a-InGaZnO4 obtained at a quenching rate of 270 K ps⁻¹, O atom (bonded to 1 Ga and 3 Zn; 3.23 Å from the defect) at an O vacancy (charge +2; the missing O was bonded to 2 In and 2 Zn; nearest metals In at 2.2 Å, In at 2.4 Å, Zn at 2.7 Å, Zn at 2.9 Å and Zn at 3.1 Å) / LAK on r2SCAN geometries (remark: such values missed their lab check; a learned potential made the glass) / NQCC C_Q for ¹⁷O: 2.52 MHz